Computed values

We ran DD-PBE0 on HSE06 geometries on interstitial titanium (Ti_{i}) in germanium (Ge) (at the measured lattice, charge +2, spin 1, about C3v symmetry, nucleus: Ge with 4 Ge at 2.44 to 2.57 Å and 1 Ti at 2.58 Å, 2.58 Å from the atom with the most spin, mean of 3 alike) and found that its spin density integrated over the atom's Voronoi cell is 0.020 electrons.

We ran HSE06 hybrid DFT on Al on Si's site next to interstitial F in 4H-SiC (space group P63mc) (4H polytype, charge -1, spin 1/2, on the hexagonal site of Si, about C1 symmetry, nucleus: Si with 1 F at 1.83 Å and 4 C at 1.90 to 1.93 Å, 1.9 Å from the atom with the most spin) (remark: this charge is never the stable one) and found that its spin density integrated over the atom's Voronoi cell is -0.007 electrons, its local s-channel spin population (PAW-sphere projection) is -0.002 electrons, its integrated p spin density inside the atomic PAW sphere is -0.007 electrons and its d-projected spin magnetization within the atom's PAW sphere is 0.001 electrons.

We ran HSE06 hybrid DFT on a substitutional nitrogen impurity at the oxygen site neighboring a substitutional niobium impurity at the zirconium site (N_{O}–Nb_{Zr}) in monoclinic zirconia (space group P21/c) (charge +1, spin 1/2, on the O site with 3 Zr at a mean 2.09 Å, about C1 symmetry, nucleus: Zr with 6 O at 2.03 to 2.27 Å and 1 N at 2.25 Å, 2.25 Å from the atom with the most spin) (remark: this charge is never the stable one) and found that its spin density integrated over the atom's Voronoi cell is -0.008 electrons, its local s-channel spin population (PAW-sphere projection) is -0.002 electrons and its d-projected spin magnetization within the atom's PAW sphere is -0.008 electrons.

When C on O's site next to La on Hf's site in HfO2 (space group Pca21) (charge 0, spin 1/2, on the O site with 4 Hf at a mean 2.18 Å, about C1 symmetry, nucleus: Hf with 6 O at 2.05 to 2.17 Å and 1 C at 2.57 Å, 2.57 Å from the atom with the most spin) is calculated with HSE06 hybrid DFT (remark: the electron may be partly the host's own), the spin density integrated over the atom's Voronoi cell is 0.067 electrons, the local s-channel spin population (PAW-sphere projection) is 0.002 electrons, the integrated p spin density inside the atomic PAW sphere is 0.004 electrons and the d-projected spin magnetization within the atom's PAW sphere is 0.044 electrons.

When platinum at a substitutional site neighboring selenium at a substitutional site (Pt_{Si}–Se_{Si}) in silicon (Si) (charge 0, spin 1, about C3v symmetry, nucleus: Si with 4 Si at 2.36 Å, 5.94 Å from the atom with the most spin, mean of 6 alike) is calculated with r²SCAN on HSE06 geometries (remark: the ground state is unsure; sensitive to the k-mesh), the spin density integrated over the atom's Voronoi cell is 0.038 electrons.

When an indium vacancy neighboring interstitial hydrogen (V_{In}–H_{i}) in indium phosphide (InP) (charge -1, spin 1/2, about Cs symmetry, nucleus: P with 4 In at 2.56 to 2.57 Å, 4.05 Å from the atom with the most spin) is calculated with r²SCAN on HSE06 geometries, the spin density integrated over the atom's Voronoi cell is 0.042 electrons.

When a substitutional carbon impurity at the nitrogen site neighboring a substitutional carbon impurity at the nitrogen site (C_{N}–C_{N}) in aluminum nitride (AlN) (charge -1, spin 1/2, about Cs symmetry, nucleus: C with 4 Al at 1.91 to 1.96 Å, part of the defect, 2.99 Å from the atom with the most spin) is calculated with r²SCAN on HSE06 geometries, the spin density integrated over the atom's Voronoi cell is 0.356 electrons.

We ran PBEsol on HSE06 geometries on a substitutional cobalt impurity at the silicon site (Co_{Si}) in zinc-blende Si0.5Ge0.5 (an ordered alloy, charge 0, spin 1/2, about C3v symmetry, nucleus: Si with 4 Ge at 2.39 to 2.40 Å, 7.84 Å from the atom with the most spin, mean of 3 alike) (remark: another electronic state than HSE06's; may be spin-contaminated) and found that its spin density integrated over the atom's Voronoi cell is 0.008 electrons.

When a substitutional platinum impurity at the hafnium site (Pt_{Hf}) in ordered Hf0.5Zr0.5O2 (space group Pc) (polar orthorhombic phase, Hf and Zr in alternate (001) planes, charge -1, spin 1/2, about C1 symmetry, nucleus: Pt with 5 O at 2.02 to 2.20 Å, part of the defect and with the most spin) is calculated with HSE06 hybrid DFT, the spin density integrated over the atom's Voronoi cell is 0.664 electrons, the local s-channel spin population (PAW-sphere projection) is 0.023 electrons, the integrated p spin density inside the atomic PAW sphere is 0.004 electrons and the d-projected spin magnetization within the atom's PAW sphere is 0.593 electrons.

When a substitutional tin impurity at the lanthanum site (Sn_{La}) in A-type lanthanum oxide (charge 0, spin 1/2, about C3v symmetry, nucleus: La with 7 O at 2.40 to 2.74 Å, 5.63 Å from the atom with the most spin, mean of 3 alike) is calculated with PBEsol on HSE06 geometries (remark: this charge is never the stable one), the spin density integrated over the atom's Voronoi cell is 0.003 electrons.

We ran r²SCAN on HSE06 geometries on a substitutional gallium impurity at the tin site neighboring interstitial hydrogen (Ga_{Sn}–H_{i}) in rutile tin dioxide (charge +1, spin 1/2, about C1 symmetry, nucleus: Sn with 6 O at 2.00 to 2.18 Å, 2.18 Å from the atom with the most spin) and found that its spin density integrated over the atom's Voronoi cell is -0.007 electrons.

We ran PBEsol on HSE06 geometries on a substitutional chromium impurity at the gallium site (Cr_{Ga}) in gallium arsenide (GaAs) (charge -1, spin 2, about Cs symmetry, nucleus: Ga with 4 As at 2.44 to 2.47 Å, 3.99 Å from the atom with the most spin, mean of 4 alike) and found that its spin density integrated over the atom's Voronoi cell is 0.015 electrons.

When Fe on Hf's site in HfSiO4 (space group I41/amd) (charge -1, spin 5/2, about D2d symmetry, nucleus: Fe with 8 O at 2.07 to 2.32 Å, part of the defect and with the most spin) is calculated with HSE06 hybrid DFT, the spin density integrated over the atom's Voronoi cell is 4.373 electrons, the local s-channel spin population (PAW-sphere projection) is 0.014 electrons, the integrated p spin density inside the atomic PAW sphere is 0.014 electrons and the d-projected spin magnetization within the atom's PAW sphere is 4.302 electrons.

We ran HSE06 hybrid DFT on a substitutional fluorine impurity at the oxygen site neighboring a substitutional phosphorus impurity at the silicon site (F_{O}–P_{Si}) in disilicon dinitride oxide (Si2N2O) (space group Cmc21) (charge +1, spin 1/2, about C1 symmetry, nucleus: F with 1 Si at 1.60 Å, part of the defect, 2.86 Å from the atom with the most spin) and found that its spin density integrated over the atom's Voronoi cell is 0.001 electrons.

We ran PBEsol on HSE06 geometries on a vacancy of P next to interstitial H in zinc-blende GaP (space group F-43m) (charge +1, spin 1/2, about Cs symmetry, nucleus: Ga with 3 P at 2.31 to 2.32 Å, 4.03 Å from the atom with the most spin, mean of 2 alike) (remark: this charge is never the stable one) and found that its spin density integrated over the atom's Voronoi cell is 0.080 electrons.